First-principles data

formula; space group; case; functional; remark; ω_max(Γ) [cm-1]; expt.
Fe-Co-Pt-Ni compound Fe₂Co₂PtNi; P4/mmm, tetragonal; -; DFT-r2SCAN; without LO-TO splitting; 278; -
NbTaSi2C4; P3m1; -; DFT-PBEsol; without LO-TO splitting; 711; -
Li₂CaCl₂Br₂; Cmmm, orthorhombic; -; DFT-r2SCAN; without LO-TO splitting; 315; -
Nb-W compound NbW₃; Immm, orthorhombic; -; DFT-PBEsol; without LO-TO splitting; 263; -
lanthanum molybdenum gallium carbide LaMo₂Ga₂C; P4/mmm, tetragonal; -; HSE12s; without LO-TO splitting; 614; -
technetium nickel palladium selenide TcNiPdSe₆; P312, trigonal; -; rVV10; without LO-TO splitting; 219; -
CdHgSTe; Cm, monoclinic; shear strain of +1.2% between the [010] and [001] directions; DFT-r2SCAN; without LO-TO splitting; 272; -
tetragonal YNbO₄; -; (001)-plane biaxial strain: +2.4%; DFT-r2SCAN; without LO-TO splitting; 784; unstrained YNbO4 (M fergusonite (monoclinic), C2/c): highest zone-centre phonon 832 cm⁻¹ (Raman-active modes only, Raman spectroscopy)
B2 AuMg; -; (001)-plane biaxial strain: +2.25%; DFT-PBEsol; without LO-TO splitting; 201; -
Sc-Al-In compound ScAlIn; F-43m, cubic; -; HSE12s; without LO-TO splitting; 301; -
ordered Sr₀.₂Ca₀.₈S; C2/m, monoclinic; -; DFT-PBEsol; without LO-TO splitting; 277; -
cobalt silicide Co₃Si; P6₃/mmc, hexagonal; -2.4% uniaxial deformation along [0001]; DFT-HSE06; without LO-TO splitting; 404; -
Co-Ni compound CoNi₂; I4/mmm, tetragonal; +1% (001) biaxial strain, out-of-plane dimension fixed; EAM (force field); without LO-TO splitting; 258; -
Y-Ir-Ga compound Y₂Ir₂Ga; Immm, orthorhombic; -; DFT-HSE06; without LO-TO splitting; 231; -
In3AlAs2Sb2; Cmm2; +0.5% uniaxial strain along [010]; DFT-HSE06; without LO-TO splitting; 311; -
Pt-Pd compound Pt₈Pd; I4/mmm, tetragonal; -; GFN1-xTB (tight binding); without LO-TO splitting; 145; -
cobalt gallium germanide CoGaGe; F-43m, cubic; -; DFT-HSE06; without LO-TO splitting; 232; -
LiNbO3-type ZnTiO₃; -; +0.8% uniaxial deformation along [1-100]; DFT-r2SCAN; without LO-TO splitting; 780; -
NaGaAs; C2/m; at 3 GPa; DFT-PBEsol; without LO-TO splitting; 273; -
W-Co-Al compound WCo₃Al₂; P4/mmm, tetragonal; (001)-plane biaxial strain: -1.5%; PET-OMat-S (machine-learned potential); without LO-TO splitting; 378; -
Ba2Cu2STeSe; Cm; +2% biaxial strain in the (001) plane, other dimensions held; DFT-PBEsol; without LO-TO splitting; 252; -
Ag₂TeF₆; P-31m, trigonal; -; SevenNet-l3i5+D3(BJ) (machine-learned potential); without LO-TO splitting; 506; -
ScY2AlO6; C2/m; -; SG4; without LO-TO splitting; 724; -
barium yttrium selenide BaY₂Se₃; P-3m1, trigonal; at the lattice parameters of BaLa₂Se₃; DFT-PBEsol; without LO-TO splitting; 165; -
cobalt platinum oxide CoPt₃O₆; Cmmm, orthorhombic; under 2 GPa pressure; DFT-r2SCAN; "not the ground state; without LO-TO splitting"; 747; -
lead tin telluride Pb₆SnTe₇; R-3m, rhombohedral; -; PET-MAD-S 1.6 (machine-learned potential); without LO-TO splitting; 124; -
calcium lithium indium sulfide CaLi₂InS₄; I-42m, tetragonal; -; PET-MAD-S 1.6 (machine-learned potential); without LO-TO splitting; 395; -
H₄SnAs₂F₂; C2/m, monoclinic; -; HSE06+D3(BJ); without LO-TO splitting; 2333; -
strontium zirconium oxide Sr₆ZrO₈; Fm-3m, cubic; +4.5% [111] uniaxial strain, lateral dimensions fixed; DFT-PBEsol; without LO-TO splitting; 550; -
Hf₂Nb₂CN₃; Pmmm, orthorhombic; -; DFT-r2SCAN; without LO-TO splitting; 657; -
Ni-Al compound NiAl₃; C2/m, monoclinic; +2% [100] uniaxial strain, lateral dimensions fixed; DFT-HSE06; "doubtful: it relaxed to a cell whose proportions differ from the given one's by over 8%; without LO-TO splitting"; 396; -
ordered InP₀.₈Sb₀.₂; I-4m2, tetragonal; -3% (001) biaxial strain, out-of-plane dimension fixed; PET-OMAD-S (machine-learned potential); without LO-TO splitting; 340; -